DFT results

tetragonal CaCo2Sn2 in I4/mmm was studied in vdW-DF-cx+SOC, where its D(E) averaged from about 0.2 eV below to about 0.2 eV above E_F equals 0.638 states/eV per atom. Within vdW-DF2, a (11-20) film of SrIrNiZn (about 8 Å thick, with Ru for the outermost Ir) is found to have a D(E) averaged from about 0.2 eV below to about 0.2 eV above E_F of 0.892 states/eV per atom, a spin polarization near the Fermi level of -19.27 % and a maximum spin magnetic moment on a single atom of 0.399 μ_B. A (10-10) film of CaLa2Te3 (about 12 Å thick ({211} on the underlying cubic axes), with Y for the outermost La) was studied in PBEsol, where its D(E) averaged from about 0.2 eV below to about 0.2 eV above E_F equals 0.792 states/eV per atom. Within HSE06, a tetragonal Ti2PdCu2(110) slab in P4/nmm (d_slab = 9.0 Å) is found to have a D(E) averaged from about 0.2 eV below to about 0.2 eV above E_F of 0.490 states/eV per atom. a tetragonal UCoP2(100) slab in P4/nmm (d_slab = 3.6 Å) was studied in PBEsol, where its D(E) averaged from about 0.2 eV below to about 0.2 eV above E_F equals 1.749 states/eV per atom, its spin polarization near the Fermi level equals 67.35 % and its maximum spin magnetic moment on a single atom equals 1.570 μ_B. an orthorhombic IrGe4(001) slab in Ccce (d_slab = 5.7 Å) was studied in r2SCAN, where its D(E) averaged from about 0.2 eV below to about 0.2 eV above E_F equals 0.441 states/eV per atom. Within SOGGA, Hf3Zr2C2N3 in I4mm is found to have a D(E) averaged from about 0.2 eV below to about 0.2 eV above E_F of 0.247 states/eV per atom. Within BEEF-vdW, a rhombohedral V2RhC(11-20) slab in R3m (d_slab = 8.5 Å) is found to have a D(E) averaged from about 0.2 eV below to about 0.2 eV above E_F of 0.921 states/eV per atom.